r2SCAN+rVV10 predicts that an α-In2Se3-type monolayer of Al2SeTe2 (Te-Al-Se-Al-Te from the bottom) (uniform polarization reversal at fixed lattice, starting with the fourfold metal below and sixfold above, s is the path length over all atoms) (remark: not checked against measurements) has an electrostatic potential difference at s = 2.04 Å (top vacuum minus bottom vacuum) of -0.19 V and an electrostatic potential difference at s = 2.29 Å (top vacuum minus bottom vacuum) of 0.00 V.